First-principles data

an extra Ag atom in amorphous Zr2Al2O7, Fermi level at mid-gap | DD-PBE0 on r2SCAN geometries (remark: not checked against measurements; a learned potential made the glass) | most stable charge state: 1 e
inward migration of phosphorus at the Si/Ti-terminated (0001) surface of Ti5Si3, from the most stable adsorbed state of P to its most stable absorbed state at depth ≤ 2.15 Å, at 2.1 atoms/nm² | rev-vdW-DF2 + harmonic transition-state theory (remark: not checked against measurements) | common logarithm of the first-order rate constant (s⁻¹) at 200 °C: -11.3 | common logarithm of the first-order rate constant (s⁻¹) at 300 °C: -7.2 | common logarithm of the first-order rate constant (s⁻¹) at 400 °C: -4.2